Simulation summary

r²SCAN+rVV10 run on AgAlS2 (P3m1) finished: formation energy = -0.85 eV/atom
r²SCAN+rVV10 run on ordered GaTe0.5Se0.5 (P6_3mc) finished: formation energy = -0.51 eV/atom
r²SCAN+U run on Cu2Be4SiO8 (P4_2/mcm) finished: formation energy = -2.40 eV/atom
r²SCAN+rVV10 run on La2PbSe (P4/mmm) finished: formation energy = -1.53 eV/atom
r2SCAN run on La4LuBiV6O24 (C2) finished: formation energy = -3.06 eV/atom
r2SCAN run on Ni2HgAl3 (R-3m) finished: formation energy = -0.40 eV/atom
r²SCAN+rVV10 run on RbErHgCl6 (P312) finished: formation energy = -1.99 eV/atom
r2SCAN run on NiGeO3 (R-3) finished: formation energy = -1.57 eV/atom
r²SCAN+rVV10 run on W5Mo (Cmmm) finished: formation energy = 0.01 eV/atom
r²SCAN+rVV10 run on BiInO2 (Cmcm) finished: formation energy = -1.27 eV/atom
r²SCAN+rVV10 run on HgZnAsI (Pna2_1) finished: formation energy = -0.32 eV/atom
r²SCAN+rVV10 run on calcium peroxide (C2/c) finished: formation energy = -2.23 eV/atom; vs experiment: CaO2 (I4/mmm): formation enthalpy -157.5 kcal/mol
r²SCAN+D4 run on ordered Ge2.5Si3.5As (P3m1) finished: formation energy = 0.00 eV/atom
r2SCAN run on zinc cyanamide (Cmc2_1) finished: formation energy = -0.14 eV/atom
optB86b-vdW run on Na4AuO (Cmcm) finished: formation energy = -0.72 eV/atom
r²SCANh run on Li2Sr4(O2)5 (C2/m) finished: formation energy = -1.91 eV/atom
r2SCAN run on Ti8N7 (P4/mmm) finished: formation energy = -1.86 eV/atom
PBEsol run on Rb3P6N11 (P4bm) finished: formation energy = -0.42 eV/atom
r2SCAN run on ErFeC (P4_2/mmc) finished: formation energy = -0.32 eV/atom
r2SCAN run on SrCaCo2N2 (P-4m2) finished: formation energy = -0.65 eV/atom
r2SCAN run on Ba2TaNbO6 (Fm-3m) finished: formation energy = -3.14 eV/atom
r2SCAN run on B2AsP (P-4m2) finished: formation energy = -0.28 eV/atom
r2SCAN run on BaCa2MgCd5AsP5 (Cm) finished: formation energy = -0.79 eV/atom
r2SCAN run on LaNb2O6 (Pnma) finished: formation energy = -3.21 eV/atom